* PbBr<sub>4</sub> (lead(IV) bromide) (C2/c), at a pressure of 8 GPa: mBEEF theoretical lowest direct band-gap energy E<sub>dir</sub> 1.265 eV
* Rb<sub>2</sub>CaPbBr<sub>6</sub> (Fm-3m), at the lattice parameters of Cs<sub>2</sub>CaPbBr<sub>6</sub>: DFT-PBEsol theoretical lowest direct band-gap energy E<sub>dir</sub> 3.606 eV